First-principles data

## SrCaVMoO6 (space group P21), metal: Ca
DFT-r2SCAN results
reduction limit V_red (vs. Ca): 1.56 V
theoretical Ca capacity of the first reduction plateau: 72 mAh/g
upper limit of the electrochemical stability window vs. Ca: 1.81 V
theoretical Ca capacity of the first oxidation plateau: 72 mAh/g